Calculated properties

PBEsol on rescaled r2SCAN geometries gives I migration by the interstitial mechanism in NiSi in Pnma (at rest I takes a site of Si and pushes that atom out) (remark: not checked against measurements; the lowest interstitial has a host atom off its site, which may take a high barrier to reach; the small cell strains the interstitial, raising its energy; the small cell strains the saddle, raising its energy) a diffusion barrier along [010] without ZPE correction of 2.03 eV and an activation energy for migration parallel to [010] including r2SCAN zero-point energy of 2.02 eV.